DFT results

formula	system	functional	remark	result
aqueous cleavage of the Ge-O bond of Ge(GeH3)3-OGeH3 (a cluster model of germanium's native oxide) by H2O2 (keeping its O-O bond)	3 further explicit waters, etchant at 1 mol/L, direct path with no adduct	ωB97M-V/C-PCM//B3LYP-D4	this method missed its lab check; the change with temperature is unreliable; rough, as its top isn't a saddle	log10 of the Eyring rate per bond in s⁻¹ (80 °C, 1 mol/L of etchant) -9.0
aqueous HF2⁻ etching of the Si–Si bond in Si(OH)3-SiH2PH2, a cluster model of P-doped Si	3 further explicit waters, etchant at 1 mol/L, associative path	LC-ωPBE-D3(BJ)/SMD//B3LYP-D4	this method missed its lab check; the change with temperature is unreliable	log10 of the Eyring rate per bond in s⁻¹ (80 °C, 1 mol/L of etchant) -0.3
cleavage of the Ge-H bond of GeH2(GeH3)-H (a cluster model of germanium) by OH⁻ with N(CH3)4⁺ in aqueous solution	3 further explicit waters, etchant at 1 mol/L, its parts already together, direct path with no adduct	r2SCAN-D4/SMD//B3LYP-D4	this method missed its lab check; the change with temperature is unreliable; rough, as its top isn't a saddle; ωB97M-V's barriers for Ge and SiGe are far above those from measured etch rates	log10 of the Eyring rate per bond in s⁻¹ (80 °C, 1 mol/L of preassociated etchant) -5.7
reaction of the OH⁻ anion with GaCl2(H2O)–NHGa(OH)2(H2O) (model compound for GaN) that cleaves the Ga–N linkage in water	3 further explicit waters, etchant at 1 mol/L, hydrolysis	r2SCAN-D4/SMD//B3LYP-D4	this method missed its lab check; the change with temperature is unreliable; the metal has fewer neighbors than in many solids, so may react far more easily than its film; the metal may hold too few waters; ωB97M-V's barriers on metals are below measured ones; forms with a further bridge, which can be much lower, were left out	log10 of the Eyring rate per bond in s⁻¹ (80 °C, 1 mol/L of etchant) 4.1
cleavage of B-O in BF2-OSi(OH)3 (cluster model for borosilicate glass) by OH⁻/N(CH3)4⁺ in aqueous media	3 further explicit waters, etchant at 1 mol/L, its parts already together, associative path	LC-ωPBE-D3(BJ)/SMD//B3LYP-D4	this method missed its lab check; the change with temperature is unreliable	log10 of the Eyring rate per bond in s⁻¹ (80 °C, 1 mol/L of preassociated etchant) -1.5
aqueous cleavage of the Ge-Ge bond of Ge(OH)3-GeH3 (a cluster model of germanium) by F⁻ with NH4⁺	3 further explicit waters, etchant at 1 mol/L, its parts already together, associative path	PBE0-D3(BJ)/SMD//B3LYP-D4	this method missed its lab check; the change with temperature is unreliable; ωB97M-V's barriers for Ge and SiGe are far above those from measured etch rates	log10 of the Eyring rate per bond in s⁻¹ (80 °C, 1 mol/L of preassociated etchant) -7.6
OH⁻-induced rupture of the Ge–Ge bond in the model germanium cluster GeH(GeH3)(OH)-GeH3 in water with N(CH3)4⁺ present	3 further explicit waters, etchant at 1 mol/L, its parts already together, associative path	PBE0-D3(BJ)/SMD//B3LYP-D4	this method missed its lab check; the change with temperature is unreliable; ωB97M-V's barriers for Ge and SiGe are far above those from measured etch rates	log10 of the Eyring rate per bond in s⁻¹ (80 °C, 1 mol/L of preassociated etchant) 1.6
aqueous cleavage of the Si-H bond of Si-H on the dimer of a nine-atom cage cut from Si(100) and capped with H (a cluster model of silicon) by F⁻ with NH4⁺	3 further explicit waters, etchant at 1 mol/L, its parts already together, associative path	ωB97M-V/C-PCM//B3LYP-D4	this method missed its lab check; the change with temperature is unreliable	log10 of the Eyring rate per bond in s⁻¹ (80 °C, 1 mol/L of preassociated etchant) -6.5
aqueous oxidation of the Ge-H bond of Ge(SiH3)3-H (a SiGe cluster model) by H2O2 with F⁻	3 further explicit waters, etchant at 1 mol/L, its parts already together, one-step oxidation	LC-ωPBE-D3(BJ)/SMD//B3LYP-D4	this method missed its lab check; the change with temperature is unreliable; B3LYP-D4 and ωB97M-V disagree, so the saddle may be misplaced; ωB97M-V's barriers for Ge and SiGe are far above those from measured etch rates	log10 of the Eyring rate per bond in s⁻¹ (80 °C, 1 mol/L of preassociated etchant) -15.2
Cd(OH)(H2O)2-SH + H2O2 reaction in water (Cd–S bond oxidation, cluster model of CdS)	3 further explicit waters, etchant at 1 mol/L, multistep oxidation	r2SCAN-D4/SMD//B3LYP-D4	this method missed its lab check; the change with temperature is unreliable; the metal has fewer neighbors than in many solids, so may react far more easily than its film; the metal may hold too few waters; ωB97M-V's barriers on metals are below measured ones	log10 of the Eyring rate per bond in s⁻¹ (80 °C, 1 mol/L of etchant) 2.8
Si cluster model Si(SiH3)3-H undergoing Si-H oxidation by aqueous HO2⁻	no further explicit waters, etchant at 1 mol/L, multistep oxidation	PBE0-D3(BJ)/SMD//B3LYP-D4	this method missed its lab check; the change with temperature is unreliable; B3LYP-D4 and ωB97M-V disagree, so the saddle may be misplaced; with so few waters the barrier may be far off	log10 of the Eyring rate per bond in s⁻¹ (80 °C, 1 mol/L of etchant) 5.0
the aqueous cleavage of the Si-Si bond of SiH2(NH2)-SiH3 (a cluster model of silicon-rich nitride) by OH⁻	3 further explicit waters, etchant at 1 mol/L, associative path	LC-ωPBE-D3(BJ)/SMD//B3LYP-D4	this method missed its lab check; the change with temperature is unreliable	log10 of the Eyring rate per bond in s⁻¹ (80 °C, 1 mol/L of etchant) 4.6
Ga–O bond cleavage in GaF2(H2O)-OGa(OH)2(H2O) (a cluster model of Ga2O3) by HF together with H3O⁺ in aqueous solution	3 further explicit waters, etchant at 1 mol/L, its parts already together, a path on which the metal first binds the new group	r2SCAN-D4/SMD//B3LYP-D4	this method missed its lab check; the change with temperature is unreliable; the metal has fewer neighbors than in many solids, so may react far more easily than its film; the metal may hold too few waters; ωB97M-V's barriers on metals are below measured ones; forms with a further bridge, which can be much lower, were left out	log10 of the Eyring rate per bond in s⁻¹ (80 °C, 1 mol/L of preassociated etchant) 6.1
the aqueous cleavage of the Hf-O bond of Hf(OH)3-OHf(OH)3 (a cluster model of HfO2) by HF2⁻	4 further explicit waters, etchant at 1 mol/L, a path on which the metal first binds the new group	ωB97M-V/C-PCM//B3LYP-D4	this method missed its lab check; the change with temperature is unreliable; the metal has fewer neighbors than in many solids, so may react far more easily than its film; the metal may hold too few waters; ωB97M-V's barriers on metals are below measured ones; forms with a further bridge, which can be much lower, were left out	log10 of the Eyring rate per bond in s⁻¹ (80 °C, 1 mol/L of etchant) 5.4
aqueous cleavage of the Si-Si bond of Si(OH)-Si at a corner of a ten-atom cage cut from silicon and capped with H, as on a (111) face (a cluster model of silicon) by water (helped by NH3)	3 further explicit waters, etchant at 1 mol/L, direct path with no adduct	LC-ωPBE-D3(BJ)/SMD//B3LYP-D4	this method missed its lab check; the change with temperature is unreliable	log10 of the Eyring rate per bond in s⁻¹ (80 °C, 1 mol/L of etchant) 1.1
oxidation of the Si-Si linkage in Si(SiH3)(OH)2-SiH3 (a molecular model of silicon) in aqueous media with H2O2 as the oxidant	2 further explicit waters, etchant at 1 mol/L, multistep oxidation	PBE0-D3(BJ)/SMD//B3LYP-D4	this method missed its lab check; the change with temperature is unreliable	log10 of the Eyring rate per bond in s⁻¹ (80 °C, 1 mol/L of etchant) -0.2
HF2⁻-mediated Sn–O bond cleavage in the SnF3-OSi(OH)3 cluster model of tin silicate in aqueous solution	3 further explicit waters, etchant at 1 mol/L, a path on which the metal first binds the new group	r2SCAN-D4/SMD//B3LYP-D4	this method missed its lab check; the change with temperature is unreliable; the metal has fewer neighbors than in many solids, so may react far more easily than its film; the metal may hold too few waters; ωB97M-V's barriers on metals are below measured ones; forms with a further bridge, which can be much lower, were left out	log10 of the Eyring rate per bond in s⁻¹ (80 °C, 1 mol/L of etchant) 4.8
oxidation by aqueous H2O2 plus F⁻ anion of the Si-Si back bond of Si(OH)F-Si on an edge of an H-capped Si10 cluster ((100) model)	3 further explicit waters, etchant at 1 mol/L, its parts already together, multistep oxidation	ωB97M-V/C-PCM//B3LYP-D4	this method missed its lab check; the change with temperature is unreliable	log10 of the Eyring rate per bond in s⁻¹ (80 °C, 1 mol/L of preassociated etchant) 6.1
reaction of the HF2⁻ anion with SiF3–OSiF3 (model compound for SiO2) that cleaves the Si–O linkage in water	3 further explicit waters, etchant at 1 mol/L, associative path	PBE0-D3(BJ)/SMD//B3LYP-D4	this method missed its lab check; the change with temperature is unreliable; rough, as its top isn't a saddle	log10 of the Eyring rate per bond in s⁻¹ (80 °C, 1 mol/L of etchant) 6.9
the aqueous oxidation of the Ge-S bond of GeH2(OH)-SGeH3 (a cluster model of GeS2) by H2O2	3 further explicit waters, etchant at 1 mol/L, multistep oxidation	LC-ωPBE-D3(BJ)/SMD//B3LYP-D4	this method missed its lab check; the change with temperature is unreliable; B3LYP-D4 and ωB97M-V disagree, so the saddle may be misplaced	log10 of the Eyring rate per bond in s⁻¹ (80 °C, 1 mol/L of etchant) -15.8
aqueous reaction of HCl with Ti(OH)3-NH2 (a model cluster for the oxidised surface of titanium nitride) that breaks the Ti–N bond	3 further explicit waters, etchant at 1 mol/L, its parts already together, a path on which the metal first binds the new group	ωB97M-V/C-PCM//B3LYP-D4	this method missed its lab check; the change with temperature is unreliable; the metal has fewer neighbors than in many solids, so may react far more easily than its film; the metal may hold too few waters; ωB97M-V's barriers on metals are below measured ones	log10 of the Eyring rate per bond in s⁻¹ (80 °C, 1 mol/L of preassociated etchant) 7.0
the aqueous cleavage of the Si-Ge bond of Si(OH)F2-GeH3 (a cluster model of SiGe) by HF	3 further explicit waters, etchant at 1 mol/L, associative path	PBE0-D3(BJ)/SMD//B3LYP-D4	this method missed its lab check; the change with temperature is unreliable; ωB97M-V's barriers for Ge and SiGe are far above those from measured etch rates	log10 of the Eyring rate per bond in s⁻¹ (80 °C, 1 mol/L of etchant) 0.4
the aqueous cleavage of the Hf-O bond of Hf(OH)3-OHf(OH)3 (a cluster model of HfO2) by F⁻	6 further explicit waters, etchant at 1 mol/L, a path on which the metal first binds the new group	LC-ωPBE-D3(BJ)/SMD//B3LYP-D4	this method missed its lab check; the change with temperature is unreliable; the metal has fewer neighbors than in many solids, so may react far more easily than its film; the metal may hold too few waters; ωB97M-V's barriers on metals are below measured ones; forms with a further bridge, which can be much lower, were left out	log10 of the Eyring rate per bond in s⁻¹ (80 °C, 1 mol/L of etchant) 5.2
nucleophilic cleavage of the Si–O bond of SiF3–OHf(OH)3, a molecular model of hafnium silicate, by the F⁻ ion in water	3 further explicit waters, etchant at 1 mol/L, associative path	ωB97M-V/C-PCM//B3LYP-D4	this method missed its lab check; the change with temperature is unreliable; the metal has fewer neighbors than in many solids, so may react far more easily than its film; the metal may hold too few waters; forms with a further bridge, which can be much lower, were left out	log10 of the Eyring rate per bond in s⁻¹ (80 °C, 1 mol/L of etchant) 6.1